monoclinic AsCaO8PZr (No. 8)
functional: DFT-LDA
remark: doubtful: it includes the strain energy of another functional's geometry
mixing energy relative to CaZrP2O8 and CaZrAs2O8 in the C2/m structure: 4.504 meV per atom